Computed values

Within r2SCAN ΔSCF on r2SCAN+rVV10 geometries, a C atom (in a molecule with no bond to the surface; bonded to 3 H and C) of intact adsorbed butanal on α-cristobalite SiO$_{2}$(101) with OSiMe3 and OH coverages of 2.4 and 2.4 nm⁻² (coverage 0.61 per nm²) (remark: its lab check passed, but had no case like this; one of several forms of this termination; at best metastable, as a reacted form is lower) is found to have a core-level C 1s binding energy (from the vacuum level of the adsorbate-free surface, calibrated to one measured line) of 290.13 eV.